DFT results

When MoCl5 adsorbed on a full inhibitor layer of benzenethiol (bound by PhSH + NH2* → C6H5S* + NH3; 3.4 per nm²) on amorphous Si3N4 with 4.3 NH2 and 4.3 NH per nm² (1.16 nm² cell, gas at 10 Pa) is calculated with transition-state theory on HSE06-D3(BJ)//r2SCAN+rVV10 (remark: not checked against measurements; one patch of a glass that a learned potential made; the slab has a lower form; with estimated vibrations), the common logarithm of the fraction of sites occupied by the intact molecule at equilibrium at 400 °C, disregarding reactions is -8.8.

We ran transition-state theory on optB88-vdW//r2SCAN+rVV10 on (cyclopentadienyl)tris(dimethylamido)hafnium adsorbed on a full inhibitor layer of trimethoxy(propyl)silane (bound by Si(nPr)(OMe)3 + H* → SiC5H13O2* + CH4O; 2.8 per nm²) on amorphous SiO2 film surface with an areal OH density of 4.1/nm² (surface cell area 1.45 nm², p = 10 Pa) (remark: not checked against measurements; one patch of a glass that a learned potential made; the slab has a lower form; with estimated vibrations) and found that its common logarithm of the fraction of sites occupied by the intact molecule at equilibrium at 250 °C, disregarding reactions is -6.9.

We ran transition-state theory on rev-vdW-DF2//r2SCAN+rVV10 on MoO2Cl2 adsorbed on a full inhibitor layer of acetylacetone (enol) (bound by Hacac → C5H7O2* + ½ H2; 2.5 per nm²) on bare (0001) face of ruthenium (surface cell area 1.57 nm², p = 10 Pa) (remark: not checked against measurements; with estimated vibrations) and found that its common logarithm of the fraction of sites occupied by the intact molecule at equilibrium at 400 °C, disregarding reactions is -8.5.

When dimethylbis(methylcyclopentadienyl)hafnium adsorbed on a full inhibitor layer of aniline (bound by aniline + OH* → C6H6N* + H2O; 4.2 per nm²) on amorphous HfO2 film surface with an areal OH density of 6.7/nm² (surface cell area 1.19 nm², p = 10 Pa) is calculated with transition-state theory on ωB97M-V//r2SCAN+rVV10 (remark: not checked against measurements; crowded by its periodic images; one patch of a glass that a learned potential made; with estimated vibrations), the common logarithm of the fraction of sites occupied by the intact molecule at equilibrium at 250 °C, disregarding reactions is -7.0.

When BCl3 adsorbed on amorphous Al2O3 with 7.2 OH per nm² (1.11 nm² cell, gas at 10 Pa) is calculated with transition-state theory on rev-vdW-DF2//r2SCAN+rVV10 (remark: not checked against measurements; includes a surface proton's move; one patch of a glass that a learned potential made; the slab has a lower form), the common logarithm of the fraction of sites occupied by the intact molecule at equilibrium at 250 °C, disregarding reactions is 0.0.

We ran transition-state theory on r2SCAN+rVV10 on pentakis(dimethylamido)tantalum adsorbed on a full inhibitor layer of acetylacetone (enol) (bound by Hacac → C5H7O2* + ½ H2; 2.7 per nm²) on bare (110) face of tungsten (surface cell area 1.48 nm², p = 10 Pa) (remark: not checked against measurements; with estimated vibrations) and found that its common logarithm of the fraction of sites occupied by the intact molecule at equilibrium at 250 °C, disregarding reactions is -8.6.

We ran transition-state theory on optB88-vdW//r2SCAN+rVV10 on WCl5 adsorbed on a full inhibitor layer of bis(dimethylamino)dimethylsilane (bound by SiMe2(NMe2)2 → SiC4H12N* + C2H6N*; 1.1 per nm²) on bare TiN(100) surface (surface cell area 1.78 nm², p = 10 Pa) (remark: not checked against measurements; with estimated vibrations) and found that its common logarithm of the fraction of sites occupied by the intact molecule at equilibrium at 400 °C, disregarding reactions is 0.0.

When bis(ethylcyclopentadienyl)ruthenium adsorbed on a full inhibitor layer of butanethiol (bound by BuSH → C4H9S* + ½ H2; 5.9 per nm²), less one molecule per cell, on bare Mo(110) (1.54 nm² cell, gas at 10 Pa) is calculated with transition-state theory on optB88-vdW//r2SCAN+rVV10 (remark: not checked against measurements; with estimated vibrations), the common logarithm of the fraction of sites occupied by the intact molecule at equilibrium at 250 °C, disregarding reactions is -6.8.